Simulation summary

r2SCAN run on Rh2In2Sn in P-3m1 finished: formation energy per atom = -0.5 eV/atom
r2SCAN run on YScAs in I4/mmm (remark: metallic, and in good metals electrons carry most of the heat) finished: bulk-to-shear modulus ratio = 1.51, v_l = 5.41 km s⁻¹, transverse elastic wave velocity v_t = 3.21 km s⁻¹, mean sound speed = 3.55 km s⁻¹, Debye temperature = 375 K, amorphous limit of the lattice thermal conductivity = 0.83 W/m-K
r2SCAN run on KScGe2O6 in C2/c finished: minimum germanium–oxygen bond distance d_min = 1.73 Å, minimum scandium–oxygen bond distance d_min = 2.05 Å, minimum potassium–oxygen bond distance d_min = 2.68 Å
r2SCAN run on SrNiPdGa5 in Imm2 finished: cell volume per atom = 18 Å3/atom
r2SCAN run on Ca5PdPt2 in I4/mcm finished: single-crystal elastic constant C11 = 76.7 GPa, single-crystal elastic constant C12 = 33.7 GPa, single-crystal elastic constant C13 = 35.2 GPa, single-crystal elastic constant C33 = 58.5 GPa, single-crystal elastic constant C44 = 17.7 GPa, single-crystal elastic constant C66 = 26.8 GPa
r2SCAN run on KLi4Cu3F12 in Im-3 finished: cell volume per atom = 10 Å3/atom
HSE06 run on NaAg3O2 in Ibam finished: calculated E_gap = 1.8 eV
r²SCAN+rVV10 run on LaTeS in P4/nmm finished: La-5d N(E_F) per eV per La atom = 0.20, La-4f N(E_F) per eV per La atom = 0.084, Te-5s N(E_F) per eV per Te atom = 0.025, Te-5p N(E_F) per eV per Te atom = 0.32, S-3p N(E_F) per eV per S atom = 0.020
r²SCAN+rVV10 run on half-Heusler LaPdBi finished: La 5d orbital occupancy per atom = 2.1, occupied La 5d band center relative to the valence band maximum = -2.38 eV, La 4f orbital occupancy per atom = 0.2, occupied La 4f band center relative to the valence band maximum = -2.33 eV, Pd 4d orbital occupancy per atom = 9.3, occupied Pd 4d band center relative to the valence band maximum = -3.24 eV
r2SCAN run on Ba2SrIn in P4mm finished: average Bader volume of Ba = 53.2 Å³, average Bader volume of Sr = 36.1 Å³, average Bader volume of In = 57.3 Å³
r²SCAN+rVV10 run on Sr3SnTe4 in P4/mmm finished: m_e* (∥ ab) = 0.14 mₑ, c-axis electron effective mass = 4.3 mₑ
r2SCAN run on CaCoIr in Imma finished: interband ε_2 at 3 eV = 11, interband ε_2 at 5 eV = 6.1
r2SCAN run on SrV2As2 in I4/mmm finished: electric field gradient V_zz at Sr = -3.64 ×10²¹ V/m², η_Q(Sr) = 0.00, magnitude of the Sr quadrupole coupling constant = 26.8 MHz, highest zero-field quadrupole resonance frequency of the Sr nuclei = 4.47 MHz, electric field gradient V_zz at V = 1.23 ×10²¹ V/m², η_Q(V) = 0.00
r2SCAN run on Pd3Au2Ga2 in C2/m finished: single-crystal elastic constant C46 = 17.3 GPa
r2SCAN run on WPd6Ag in P4/mmm finished: cell volume per atom = 15 Å3/atom
r2SCAN run on CsLaCuO3 in C2/m finished: m_e* along b = 0.65 mₑ, electron eff. mass (2° off the (100) normal) = 20 mₑ
r2SCAN run on ZrVSi in I4/mmm finished: lightness (L*) = 78, a* (CIELAB colour) = 1, b* = 3, C* = 3
r2SCAN run on Ca4Ag3Ga in P4/mmm finished: plasma frequency = 5.44 eV, rms electron group velocity at E_F = 6.75 ×10⁵ m/s, product of resistivity and mean free path = 12.9 ×10⁻¹⁶ Ω m², smallest intraband plasma frequency = 4.63 eV, largest principal value of ω_p = 5.80 eV, ρλ product along the best axis = 10.9 ×10⁻¹⁶ Ω m²
r2SCAN run on ZrTi2Ni3PdAs4 in Pm finished: electric field gradient V_zz at Zr = -4.13 ×10²¹ V/m², η_Q(Zr) = 0.12, magnitude of the Zr quadrupole coupling constant = 17.6 MHz, highest zero-field quadrupole resonance frequency of the Zr nuclei = 5.26 MHz
r2SCAN run on W2Mo13 in P-1 finished: calculated E_gap = 0.0 eV
r2SCAN run on CoSn2 in Cmce finished: ρλ figure of merit along the worst transport axis = 89.8 ×10⁻¹⁶ Ω m²
r²SCAN + SOC run on Ba2BiScS5 in Cmc2_1 finished: spin-orbit-induced spin splitting in the valence band = 3 meV, conduction-electron spin splitting = 74 meV, CB spin-splitting coefficient α = 0.45 eV Å
r²SCAN + SOC run on Fr4HfTe4 in I-42m finished: spin-orbit-induced spin splitting in the valence band = 5 meV, valence-band spin-splitting strength α_v = 0.11 eV Å, conduction-electron spin splitting = 23 meV, CB spin-splitting coefficient α = 0.32 eV Å
r2SCAN run on ScTiSb in I4/mmm finished: compression modulus = 85 GPa